Simulation summary

| compound | system | functional | remark | reaction energy ΔE for V_O (charge 0) + ½N2 → filled site (charge -1) with E_F at the conduction band minimum (negative if favourable) [eV] | reaction energy ΔE for V_O (charge +2) + ½N2 → filled site (charge -1) with E_F at the conduction band minimum (negative if favourable) [eV] |
|---|---|---|---|---|---|
| N on O's site in amorphous InGaZnO4 | at an O site originally bonded to Ga at 2.02 Å, In at 2.11 Å, In at 2.16 Å, In at 2.29 Å | DD-PBE0 | a learned potential made the glass; not checked against measurements, and a related check on crystals missed; one site in one model | -0.18 | -0.29 |